Computed values

Q: What does r²SCAN give for Ga3Cu4Ca2 (Cmce, #64)?
A: The ΔHf is -0.3 eV/atom.

Task: estimate the r²SCAN result for Ga2CuLiS4 (I-4, #82).
Answer: energy above the convex hull 4 meV per atom, cohesion energy 3.82 eV/atom and density 3.67 g/cm^3

Q: What does r2SCAN+rVV10 give for C41H35FeNP2 (P1)?
A: The electron effective mass at 16° from the normal to the ac plane is 4.9 m₀, the electron effective mass me* at 20° to [101] is 8.8 m₀ and the electron effective mass me* at 16° to [10−1] is 20 m₀.

Task: estimate the r2SCAN+U result for Np3CdK2O12 (P-1, #2).
Answer: fully spin-polarised energy range at the top of the valence band 0.03 eV and energy separation between the spin-up and spin-down conduction band minima 0.01 eV

Task: estimate the r²SCAN result for PtSbSe (P3m1, #156).
Answer: main component Vzz of the EFG tensor at Sb 7.77 ×10²¹ V/m², asymmetry parameter of the electric field gradient at Sb 0.00, magnitude of CQ(Sb) 102 MHz, max. NQR freq. (Sb) 30.6 MHz, main component Vzz of the EFG tensor at Se 5.65 ×10²¹ V/m² and asymmetry parameter of the electric field gradient at Se 0.00

Q: What does r2SCAN+rVV10 give for YCa2Se3 (P-3m1, #164)?
A: The mean net atomic charge of Ca from Bader analysis is 1.46 e, the mean net atomic charge of Y from Bader analysis is 1.76 e and the mean net atomic charge of Se from Bader analysis is -1.56 e.

Q: What does r²SCAN give for Co6Y12Ca (Im-3, #204)?
A: The main component Vzz of the EFG tensor at Ca is 0.00 ×10²¹ V/m², the main component Vzz of the EFG tensor at Y is -5.28 ×10²¹ V/m², the asymmetry parameter of the electric field gradient at Y is 0.04, the main component Vzz of the EFG tensor at Co is -3.64 ×10²¹ V/m², the asymmetry parameter of the electric field gradient at Co is 0.75 and the magnitude of CQ(Co) is 37.0 MHz.

Q: What does r²SCAN give for Ga3Nb4Ta (I4/mcm, #140)?
A: The electron occupation of the 5d subshell per tantalum atom is 4.0, the centroid of the occupied Ta 5d PDOS (EF = 0) is -2.20 eV, the electron occupation of the 4d subshell per niobium atom is 4.2, the centroid of the occupied Nb 4d PDOS (EF = 0) is -1.86 eV, the electron occupation of the 4s subshell per gallium atom is 1.0 and the centroid of the occupied Ga 4s PDOS (EF = 0) is -6.99 eV.

Q: What does r²SCAN give for LiCa3P2H (Pnma)?
A: The mean net atomic charge of Li from Bader analysis is 0.84 e, the mean net atomic charge of Ca from Bader analysis is 1.43 e, the mean net atomic charge of P from Bader analysis is -2.16 e and the mean net atomic charge of H from Bader analysis is -0.79 e.

Task: estimate the r²SCAN result for LaPd2Zn2 (C2/m).
Answer: ΔHf -0.6 eV/atom

Q: What does r²SCAN give for ZrNi4As2 (P42/mnm)?
A: The elastic constant C11 is 257 GPa, the elastic constant C12 is 142 GPa, the elastic constant C13 is 149 GPa, the elastic constant C33 is 291 GPa, the elastic constant C44 is 79.8 GPa and the elastic constant C66 is 81.0 GPa.

Q: What does r2SCAN+U+rVV10 give for Co2ZnCl6 (C2/c, #15)?
A: The average volume per atom is 24 Å³ per atom.